First-principles data

[r²SCAN] GaF2 (C2/c): electron density-of-states effective mass = 0.58 m_e, conduction band effective density of states Nc at room temperature = 1.1e+19 cm⁻³, energy difference between the first and second conduction bands = 1.25 eV, hole eff. mass = 1.8 m_e, hole density-of-states effective mass = 2.5 m_e, effective DOS Nv (T = 300 K) = 1e+20 cm⁻³
[r²SCAN] La2Mn2O3Se2 (I4/mmm): electron density-of-states effective mass = 1.1 m_e, conduction band effective density of states Nc at room temperature = 3e+19 cm⁻³, CB1–CB2 separation within the CBM spin channel = 0.00 eV, hole eff. mass = 2.4 m_e, hole density-of-states effective mass = 5.7 m_e, effective DOS Nv (T = 300 K) = 3.4e+20 cm⁻³
[r²SCAN] Sr2ZrSnO6 (P21/c): electron density-of-states effective mass = 0.68 m_e, conduction band effective density of states Nc at room temperature = 1.4e+19 cm⁻³, energy difference between the first and second conduction bands = 0.00 eV, hole eff. mass = 3.2 m_e, hole density-of-states effective mass = 9.4 m_e, effective DOS Nv (T = 300 K) = 7.2e+20 cm⁻³
[r2SCAN+U+rVV10] RbCoAsCl6 (C2): electron density-of-states effective mass = 17 m_e, conduction band effective density of states Nc at room temperature = 1.7e+21 cm⁻³, CB1–CB2 separation within the CBM spin channel = 0.59 eV, energy of the opposite-spin conduction band minimum above the CBM = 0.79 eV, hole eff. mass = 6.0 m_e, hole density-of-states effective mass = 4.5 m_e
[r²SCAN] titanium(IV) oxide(B): electron density-of-states effective mass = 3.0 m_e, conduction band effective density of states Nc at room temperature = 1.3e+20 cm⁻³, energy difference between the first and second conduction bands = 0.16 eV, hole eff. mass = 5.7 m_e, hole density-of-states effective mass = 9.0 m_e, effective DOS Nv (T = 300 K) = 6.8e+20 cm⁻³ [expt.: TiO2 (anatase, I41/amd): hole mass 0.8 m_e]
[r2SCAN+rVV10] K2NdYS4 (P2/m): electron density-of-states effective mass = 1.1 m_e, conduction band effective density of states Nc at room temperature = 2.9e+19 cm⁻³, energy difference between the first and second conduction bands = 0.02 eV, hole eff. mass = 0.90 m_e, hole density-of-states effective mass = 1.7 m_e, effective DOS Nv (T = 300 K) = 5.4e+19 cm⁻³
[r2SCAN+rVV10] 4H-SnS2 (P63mc): electron density-of-states effective mass = 0.95 m_e, conduction band effective density of states Nc at room temperature = 2.3e+19 cm⁻³, energy difference between the first and second conduction bands = 0.31 eV, hole eff. mass = 1.4 m_e, hole density-of-states effective mass = 6.4 m_e, effective DOS Nv (T = 300 K) = 4e+20 cm⁻³
[r2SCAN+rVV10] CsLiCeS3 (P2_1/m): electron density-of-states effective mass = 25 m_e, conduction band effective density of states Nc at room temperature = 3.1e+21 cm⁻³, energy difference between the first and second conduction bands = 0.00 eV, hole eff. mass = 4.9 m_e, hole density-of-states effective mass = 5.2 m_e, effective DOS Nv (T = 300 K) = 3e+20 cm⁻³